Calculated properties

- RuO₃ (ruthenium trioxide) (space group P6₃22), (112̄0) surface plane, 7.1 Å film: HSE12 E_vac − E_VBM 7.4 eV
- TiNbNi₂Zn₂, (101̄0)-oriented slab, about 15 Å thick, with Co for the outermost Ni: PBEsol DOS within ~0.2 eV of EF 0.775 states/eV per atom, spin polarization near the Fermi level 0.64 %
- (001)-oriented NbRhAs₂ surface (space group Pnma), 12.7 Å film: r2SCAN+SOC DOS within ~0.2 eV of EF 0.583 states/eV per atom
- TaNb2WCo8 (space group P3m1), neutral Co vacancy (site 2 of 4), 36-atom cell: PBEsol+DMFT largest paramagnetic-state d-shell local moment at long times 0.359 μB, maximum equal-time d-shell moment 1.750 μB
- (100)-oriented CaMgGe surface (space group Pnma), 7.4 Å film: GW (G0W0 from r2SCAN) calculated minimum direct band gap 0.299 eV
- Hf₂ZrSeTe₅ (space group P3m1), Hf-site Y (next to 3 Se and 3 Te), 12.5% Y: LDA DOS within ~0.4 eV of EF 0.247 states/eV per atom
- (112̄0)-oriented SrPdSb surface (space group P6̄m2), 11.3 Å film: r2SCAN+D3(BJ)-ATM+SOC E_vac − EF 3.9 eV
- CuAuF₅ (space group C2/c): rVV10 maximum atom-resolved spin moment 0.697 μB
- ZrNbSi₂Bi₂ (space group P4mm): MS0 DOS within ~0.4 eV of EF 0.353 states/eV per atom
- Nb₅Ru₆Pt (space group Immm): SevenNet-0 (machine-learned potential) E_f -0.3 eV/atom
- Ba₃AlGaGeSi (space group Cc): LDA DOS within ~0.4 eV of EF 0.463 states/eV per atom
- CsRbAg2ZrTe4 (space group P2), neutral Ag-on-Zr antisite, 36-atom cell: r2SCAN net spin magnetic moment per cell 2.996 μB, maximum atom-resolved spin moment 0.355 μB